First-principles data

the reaction MoF* → Mo* + F* on Si-terminated hexagonal MoSi2(10-11) | harmonic transition-state theory on rev-vdW-DF2 (remark: this method missed its lab check on barriers; the saddle has no imaginary mode on a rigid slab; an earlier saddle may be higher) | log10 of the forward rate constant in s⁻¹ (200 °C): 1.2 | log10 of the forward rate constant in s⁻¹ (300 °C): 3.2 | log10 of the forward rate constant in s⁻¹ (400 °C): 4.6 | log10 of the backward rate constant in s⁻¹ (300 °C, per site at unit coverages): 8.6